First-principles data

Compound, Theory, Remark, Adsorption energy from the free atom (negative if bound) [eV]
individual Cr atom on the (100) surface of Pt, RPBE, the same calculation in r2SCAN+rVV10 missed its lab check on metal adatoms, -3.820
individual Cr atom on the (111) surface of Cu, PBEsol, the same calculation in r2SCAN+rVV10 missed its lab check on metal adatoms, -2.555
"Ta/Rh(111) (single adatom, 1.5% biaxial tensile strain)", r2SCAN+rVV10, this method missed its lab check on metal adatoms; the slab's magnetism may be an artefact, -8.218